Calculated properties

formula	system	method	remark	result
hydroxylated rutile SnO2(110), with 4.7 terminal OH and 4.7 bridging OH per nm²	Sn atom (in C4H12N2Sn; bonded to 2 N, and to 2 O of the surface) of the adsorbed product of the step O-H* + O-Sn(NMe2)3* → (O)2Sn(NMe2)2* + HNMe2 (earlier: Sn(NMe2)4 binds at O-H and loses NMe2 as HNMe2), coverage 0.78 per nm²	PBEsol ΔSCF on r2SCAN+rVV10 geometries	its lab check passed, but had no case like this; the product may have lower forms	core-level Sn 3d5/2 binding-energy shift (relative to the substrate's own line) 0.22 eV
bare, unpassivated (001) surface of the C54 polymorph of TiSi2	Sn atom (bonded to 2 N, and to 2 Si of the surface) of intact adsorbed Sn(NMe2)4, adsorption density 0.64 nm⁻²	PBEsol ΔSCF on r2SCAN+rVV10 geometries	not checked against measurements; the thin slab distorts; the surface is metastable, as it has a lower form; partly dissociated, with a bond stretched by over 18%; at best metastable, as a reacted form is lower	core-level Sn 3d5/2 binding-energy shift (relative to Sn bonded to 4 N in gaseous Sn(NMe2)4, after adding the adsorbate-free surface's work function) -1.84 eV